Within rev-vdW-DF2//r2SCAN+rVV10, the ligand transfer F* + B(CH3)3 → CH3* + BF(CH3)2, which hands CH3 to a top Al atom (originally bonded to 4 F and 2 O) on a-AlOF (1.39 nm² cell) (remark: r2SCAN+rVV10 missed its lab check on barriers; includes a rearrangement after desorption; one site of one small amorphous model; the starting site has a lower form) is found to have an overall activation barrier including product desorption (maximum energy increase from any state to a subsequent one) of 1.45 eV. A Zn atom (bonded to 4 O; 3.61 Å from the defect) at interstitial H (charge -1; as a hydroxyl; nearest metals Ga at 2.4 Å, Zn at 2.6 Å, In at 3.0 Å, Ga at 3.1 Å and Ga at 3.5 Å) in In-Ga-Zn oxide (amorphous, 1:2:1 metal atomic ratio) was studied in LAK on r2SCAN geometries (remark: such values missed their lab check; a learned potential made the glass; it may ionize in a larger cell; metals trap two of the electrons, and in HSE06 such forms are almost never as stable as charge +1), where its C_Q (e²qQ/h) of ⁶⁷Zn equals 15.9 MHz. Within HSE06 on r2SCAN geometries, interstitial Zn in amorphous Y2O3 (charge +2, mean over cells) (remark: not checked against measurements; a learned potential made the glass; a lower path may be missing; the glass settles at the lowest site, which raises the barrier) is found to have a barrier for 10 Å migration out of its deepest site of 3.49 eV. Si on Al's site next to Ti on Al's site in wurtzite AlN in P63mc (charge -1, spin 3/2, about C1 symmetry, nucleus: Al with 4 N at 1.89 to 1.96 Å, 2.87 Å from the atom with the most spin) was studied in PBEsol on HSE06 geometries, where its quadrupole coupling constant C_Q(²⁷Al) equals -4.62 MHz and its Voronoi atomic spin population ρ equals 0.154 electrons.